When RnF4 [P21/c] is calculated with r²SCAN+rVV10, the E(VB) − E(VB−1) is 0.75 eV. When Cs5FS2 [#15] is calculated with r²SCAN+rVV10, the E(VB) − E(VB−1) is 0.00 eV. When O3SrTi [#11] is calculated with r2SCAN, the E(VB) − E(VB−1) is 0.04 eV. When CsNbO8P2 [#14] is calculated with r2SCAN, the E(VB) − E(VB−1) is 0.00 eV. We ran r²SCAN+rVV10 on C24H22I6S6 [P-1] and found that its E(VB) − E(VB−1) is 0.07 eV. When BrClCu2IK [#11] is calculated with r²SCAN+rVV10, the E(VB) − E(VB−1) is 0.03 eV. When AuKPRb [#11] is calculated with r²SCAN+rVV10, the E(VB) − E(VB−1) is 0.70 eV. We ran r²SCAN+rVV10 on LaSCl [P21/c] and found that its E(VB) − E(VB−1) is 0.00 eV. When C3H9AlCl2OSi [#14] is calculated with r²SCAN+rVV10, the E(VB) − E(VB−1) is 0.00 eV. When B2Na2O6Ti [#12] is calculated with r2SCAN, the E(VB) − E(VB−1) is 0.12 eV. When gamma-InSe [#160] is calculated with r²SCAN+rVV10, the E(VB) − E(VB−1) is 1.12 eV. We ran r2SCAN on Ba2Cd(HPO4)2(H2PO4)2 [P21/c] and found that its E(VB) − E(VB−1) is 0.00 eV. We ran r²SCAN+rVV10 on C16H20INO2 [#2] and found that its E(VB) − E(VB−1) is 0.31 eV. When CeNa2Pb3Se6 [#12] is calculated with r²SCAN+rVV10, the E(VB) − E(VB−1) is 0.24 eV. We ran r²SCAN+rVV10 on STe [#19] and found that its E(VB) − E(VB−1) is 0.00 eV. When CuAlBr3Cl [P1] is calculated with r²SCAN+rVV10, the E(VB) − E(VB−1) is 0.01 eV. We ran r2SCAN on Al5CuSe8 [#111] and found that its E(VB) − E(VB−1) is 0.00 eV. When Be2O8P2Pb [#14] is calculated with r2SCAN, the E(VB) − E(VB−1) is 0.00 eV. When LiZnAlF6 [P-31c] is calculated with r2SCAN, the E(VB) − E(VB−1) is 0.00 eV. When C2H4N6O2 [#15] is calculated with r²SCAN+rVV10, the E(VB) − E(VB−1) is 0.00 eV. We ran r²SCAN+rVV10 on K2O6Sb2Th [#164] and found that its E(VB) − E(VB−1) is 0.15 eV. When Li4SbSe8Y3 [#166] is calculated with r2SCAN, the E(VB) − E(VB−1) is 0.92 eV. We ran r²SCAN+rVV10 on ZnSnSbP [Cc] and found that its E(VB) − E(VB−1) is 0.08 eV. When Cd2PbSiAs4 [I-4] is calculated with r²SCAN+rVV10, the E(VB) − E(VB−1) is 0.00 eV. We ran r²SCAN+rVV10 on ordered Cs0.5K0.375Li0.125Br [#166] and found that its E(VB) − E(VB−1) is 0.00 eV. We ran r²SCAN+rVV10 on Na3Sm2TmSe6 [C2/m] and found that its E(VB) − E(VB−1) is 0.00 eV. When YAgZrS4 [Imma] is calculated with r2SCAN, the E(VB) − E(VB−1) is 0.08 eV. When SrTi4(AsO4)6 [R-3] is calculated with r2SCAN, the E(VB) − E(VB−1) is 0.00 eV. We ran r2SCAN on CClIN2Sr2 [#8] and found that its E(VB) − E(VB−1) is 0.00 eV. When CsK2Cd2Cl7 [I4/mmm] is calculated with r²SCAN+rVV10, the E(VB) − E(VB−1) is 0.01 eV. We ran r2SCAN on BaF12Nb2 [#1] and found that its E(VB) − E(VB−1) is 0.02 eV. When BaHHgSb [#156] is calculated with r²SCAN+rVV10, the E(VB) − E(VB−1) is 0.00 eV.